Within r²SCAN, a Ga atom (bonded to 4 O; 3.51 Å from the defect) at an O vacancy holding one H (charge -1; as H on metal; the missing O was bonded to 4 In; nearest metals In at 1.9 Å, In at 2.0 Å, In at 2.5 Å, In at 2.7 Å and Ga at 3.6 Å) in amorphous InGaZnO4 of low density (5.53 g/cm³) (remark: not checked against measurements; a learned potential made the glass; metals trap two of the electrons, and in HSE06 such forms are almost never as stable as charge +1; includes a lasting rearrangement of the glass; without the cell's charged background, about 0.2 eV higher per unit of positive charge; with the core hole its sign may differ) is found to have an initial-state Ga 1s core-level binding energy shift relative to the Ga average in the defect-free film of -0.17 eV and a Ga 1s BE shift (initial state only, same atom, defective minus pristine) of -0.02 eV.